{"compound": "MgYIn2O (magnesium yttrium indium oxide)", "space_group": "P4/mmm, No. 123", "method": "r2SCAN+rVV10", "density of states within about 0.4 eV of the Fermi level [states/eV per atom]": 0.425}
{"compound": "copper(II) oxide", "space_group": "P42/mmc, No. 131", "system": "-2.4% strain along [100], no Poisson relaxation", "method": "PBEsol", "lowest optical phonon at the zone centre (negative if imaginary) [cm⁻¹]": 167.4}
{"compound": "MnZnSi (manganese zinc silicide)", "space_group": "P4/nmm, No. 129", "method": "HISS", "remark": "not the ground state", "net magnetic moment [μB per atom]": 1.27}
{"compound": "CsRbGa2S4 (cesium rubidium gallium sulfide)", "space_group": "C2, No. 5", "method": "r2SCAN+SOC", "computed band gap [eV]": 3.64}
{"compound": "Zr3AgZn2 intermetallic", "space_group": "P4mm, No. 99", "method": "vdW-DF2", "formation energy [eV per atom]": -0.14}
{"compound": "stannite-type CZTSe", "method": "HISS", "computed smallest direct gap [eV]": 1.010, "expt.": "Cu2ZnSnSe4 (kesterite, I-4): band gap = 1.05 eV (direct, at zone centre, diffuse reflectance and transmission)"}
{"compound": "BeZnCdTe3 (beryllium zinc cadmium telluride)", "space_group": "Cc, No. 9", "method": "PBEsol", "remark": "without LO-TO splitting", "highest zone-center phonon frequency [cm⁻¹]": 452}
{"compound": "Ca3Al2As4 (calcium aluminum arsenide)", "space_group": "C2/c, No. 15", "system": "-1.2% biaxial strain parallel to (010)", "method": "PET-MAD-S 1.6 (machine-learned potential)", "volume [Å³ per atom]": 23.8}